Task: estimate the r²SCAN result for a substitutional vanadium impurity in gold (substitution level 1/27).
Answer: cell parameter a 4.119 angstrom, average nearest-neighbor distance at the 12-coordinate dopant site 2.880 angstrom and relative change in volume per atom -0.326 %

Task: estimate the r²SCAN result for Ta2RuFe3 (P6_3/mmc).
Answer: cell parameter a 4.869 angstrom, c 8.164 angstrom, density ρ 12.49 g cm⁻³, mean nearest-neighbour (NN) spacing 2.552 angstrom and minimum atomic pair distance r_min 2.370 angstrom

Task: estimate the r²SCAN result for a Pb-on-Hf substitution in OII-hafnia (substitution level 1/8).
Answer: cell parameter a 5.569 angstrom, b 3.350 angstrom, c 6.507 angstrom, average nearest-neighbor distance at the 9-coordinate dopant site 2.349 angstrom and relative change in volume per atom 2.115 %

Q: What does r²SCAN give for a Mn-on-Y substitution in A-type yttria (P-3m1) (substitution level 1/12)?
A: The cell parameter a is 3.642 angstrom, the c is 5.870 angstrom, the average nearest-neighbor distance at the 7-coordinate dopant site is 2.429 angstrom and the relative change in volume per atom is -0.417 %.

Q: What does r²SCAN give for Ag substituting for Cd in Cs4CdZnPb2 (C2/m) (1 in 4)?
A: The cell parameter a is 8.572 angstrom, the b is 12.06 angstrom, the c is 7.193 angstrom, the average nearest-neighbor distance at the 2-coordinate dopant site is 2.787 angstrom and the relative change in volume per atom is -0.607 %.

Task: estimate the r²SCAN result for InGaPAs (Pm).
Answer: cell parameter a 7.103 angstrom, b 4.074 angstrom and c 10.02 angstrom

Q: What does r²SCAN give for Au4Hf2ZrSn4 (I-42m)?
A: The cell parameter a is 6.440 angstrom and the c is 12.78 angstrom.

Q: What does r²SCAN give for Mo3Pb (Pm-3n)?
A: The cell parameter a is 5.157 angstrom, the density ρ is 11.99 g cm⁻³, the mean nearest-neighbour (NN) spacing is 2.654 angstrom and the average distance from Pb to its 12 nearest neighbors is 2.883 angstrom.

Q: What does r²SCAN give for Ca2Pd4CuAs3 (P-4m2)?
A: The cell parameter a is 4.246 angstrom and the c is 10.22 angstrom.

Task: estimate the r²SCAN result for Br substituting for I (next to 1 Bi, 4 I, 4 O and 4 Y) in a sheet of YBiO2I2 (1 in 8).
Answer: cell parameter a 3.956 angstrom, out-of-plane distance between the outermost atoms 6.122 angstrom, average nearest-neighbor distance at the 13-coordinate dopant site 3.539 angstrom and relative change in area per atom -0.714 %

Task: estimate the r²SCAN result for Sc5HfCu4 (P4/mmm).
Answer: cell parameter a 3.215 angstrom and c 17.62 angstrom

Q: What does r²SCAN give for SrCoSeO6 (P312)?
A: The cell parameter a is 4.847 angstrom and the c is 5.443 angstrom.

Task: estimate the GGA-PBEsol result for Pt substituting for Co in MnCo2Al (Fm-3m) (1 in 16).
Answer: cell parameter a 5.661 angstrom, average nearest-neighbor distance at the 8-coordinate dopant site 2.525 angstrom and relative change in volume per atom 1.956 %

Task: estimate the r²SCAN result for Rh2PdSb (I4/mmm).
Answer: cell parameter a 4.156 angstrom and c 7.146 angstrom

Q: What does r²SCAN give for a Co-on-Cu substitution in PdCu4Sb (F-43m) (substitution level 1/16)?
A: The cell parameter a is 6.919 angstrom, the average nearest-neighbor distance at the 6-coordinate dopant site is 2.466 angstrom and the relative change in volume per atom is 0.222 %.

Q: What does r²SCAN give for a Ni-on-Pd substitution (site 2 of 3) in Pd3Au2Cu3 (Pmmm) (substitution level 1/12)?
A: The cell parameter a is 3.746 angstrom, the b is 3.914 angstrom, the c is 7.757 angstrom, the average nearest-neighbor distance at the 12-coordinate dopant site is 2.651 angstrom and the relative change in volume per atom is -0.977 %.